Simulation summary

According to LAK on r2SCAN geometries, an O atom (bonded to 3 In and 1 Ga; 3.33 Å from the defect) at an O vacancy holding two H (charge +2; as one H on metal and a hydroxyl; the missing O was bonded to 3 In and 1 Ga; nearest metals In at 2.0 Å, In at 2.2 Å, Ga at 2.4 Å, In at 2.8 Å and In at 3.8 Å) in amorphous indium gallium oxide with an atomic In:Ga ratio of 1:1 (remark: such values missed their lab check; a learned potential made the glass) has a nuclear quadrupole coupling constant C_Q of ¹⁷O of -2.18 MHz. At the HSE06 on r2SCAN geometries level, an O atom (bonded to 2 In and 2 Ga at 1.87 to 2.40 Å) in amorphous multicomponent oxide with In, Ga and Zn cations in a mole ratio of 2:3:1 (sample 3, generated by quenching, no defect introduced) (remark: such values missed their lab check; a learned potential made the glass; the sign means little, as η is near 1) shows a nuclear quadrupole coupling constant C_Q of ¹⁷O of 2.44 MHz. According to r2SCAN, an O atom (bonded to 2 Ga and 2 Zn; 3.52 Å from the defect) at interstitial H (charge -1; as a hydroxyl; nearest metals Ga at 2.3 Å, Ga at 2.4 Å, Ga at 2.6 Å, Zn at 2.7 Å and Ga at 3.1 Å) in amorphous gallium zinc oxide with an atomic Ga:Zn ratio of 5:1 (remark: such values missed their lab check; a learned potential made the glass; metals trap two of the electrons) has a nuclear quadrupole coupling constant C_Q of ¹⁷O of 3.47 MHz and an EFG asymmetry parameter η of 0.67. According to HSE06 on r2SCAN geometries, an O atom (bonded to 3 In; 3.80 Å from the defect) at interstitial H (charge +1; as a hydroxyl; nearest metals Ga at 2.4 Å, In at 2.6 Å, In at 2.8 Å, In at 2.9 Å and Zn at 3.2 Å) in amorphous multicomponent oxide with In, Ga and Zn cations in a mole ratio of 10:1:1 (remark: such values missed their lab check; a learned potential made the glass; includes a lasting rearrangement of the glass) has a nuclear quadrupole coupling constant C_Q of ¹⁷O of 4.03 MHz. At the HSE06 on r2SCAN geometries level, an O atom (bonded to 4 Zn; 3.93 Å from the defect) at interstitial H (charge -1; as a hydroxyl; nearest metals Zn at 2.4 Å, Zn at 2.4 Å, Zn at 2.4 Å, Zn at 2.6 Å and Zn at 2.7 Å) in amorphous indium zinc oxide with an atomic In:Zn ratio of 1:5 (remark: such values missed their lab check; a learned potential made the glass; metals trap two of the electrons, and in HSE06 such forms are almost never as stable as charge +1; includes a lasting rearrangement of the glass; the sign means little, as η is near 1) shows a nuclear quadrupole coupling constant C_Q of ¹⁷O of -1.55 MHz. According to LAK on r2SCAN geometries, an O atom (bonded to 2 In and 1 Ga; 3.80 Å from the defect) at interstitial H (charge +1; as a hydroxyl; nearest metals In at 2.5 Å, In at 2.5 Å, In at 2.7 Å, Ga at 2.7 Å and Ga at 2.7 Å) in amorphous indium gallium oxide with an atomic In:Ga ratio of 1:2 (remark: such values missed their lab check; a learned potential made the glass) has a nuclear quadrupole coupling constant C_Q of ¹⁷O of 4.78 MHz. At the r2SCAN level, an O atom (bonded to 2 Ga and 1 Zn at 1.87 to 1.97 Å) in amorphous multicomponent oxide with In, Ga and Zn cations in a mole ratio of 1:3:6 (sample 7, generated by quenching, no defect introduced) (remark: such values missed their lab check; a learned potential made the glass; the sign means little, as η is near 1) shows a nuclear quadrupole coupling constant C_Q of ¹⁷O of 3.93 MHz and an EFG asymmetry parameter η of 0.91. According to LAK on r2SCAN geometries, an O atom (bonded to 1 Ga and 3 Zn; 3.24 Å from the defect) at an O vacancy with one H 2.2 Å away (charge -1; as H on metal; the missing O was bonded to 1 Ga and 3 Zn; the metals nearest to the vacant site are Zn at 1.5 Å, Zn at 1.9 Å, Zn at 2.1 Å, Ga at 2.3 Å and Ga at 3.4 Å) in amorphous gallium zinc oxide with an atomic Ga:Zn ratio of 1:1 (remark: such values missed their lab check; a learned potential made the glass; the structure isn't a minimum in HSE06; metals trap two of the electrons) has a nuclear quadrupole coupling constant C_Q of ¹⁷O of -3.45 MHz.